TaLaBa$_{2}$O$_{6}$ (001) (space group P2$_{1}$/c), outermost layer 2 O, subsurface LaTa, from the bulk band edges / HSE06 hybrid DFT / ionization energy 5.90 eV
laitakarite (Bi4Se3) (space group R-3m), dilute Mn solute / r²SCAN+rVV10 (remark: it replaces Bi) / dissolution energy at saturation 0.37 eV / volume change of the host lattice -14.8 Å³ per solute atom / magnetic moment of the solute atom 4.5 Bohr magnetons
Ba4TiAs4 (space group P-43n), (210) surface, ending in As (out of Ba5As2) over Ba, As, Ba (out of Ba5As), Ti, 4 Ba (out of Ba5As) and As, from the bulk band edges / r²SCAN+rVV10 / CBM depth below vacuum 2.10 eV
GaPd$_{2}$Dy (001) (space group Pnma), outermost layer 2 Pd, subsurface DyGa / r2SCAN meta-GGA / surface formation energy 1.37 J/m2